Calculated properties

monoclinic Co₂CdO₃ in C2/m, No. 12, -1% (001) biaxial strain; DFT (PBE); magnetic moment: 0.00 μB per atom
trigonal ordered Sn₀.₂Si₀.₈C in P3m1, No. 156, -2.4% (0001) biaxial strain; GW (G0W0 from PBE); calculated band gap: 1.04 eV
orthorhombic Nb₂O₅ in Cmmm, No. 65, under uniaxial strain of +1.2% in the [100] direction; r2SCAN meta-GGA; calculated smallest direct gap: 2.597 eV; vs measured: unstrained Nb2O5 (orthorhombic, Pbam): band gap 3.5 eV
rhombohedral Sc₅Y₂N₇ in R3̄m, No. 166, -2.25% (0001) biaxial strain; PET-OMAD-S (machine-learned potential); volume: 11.6 Å³ per atom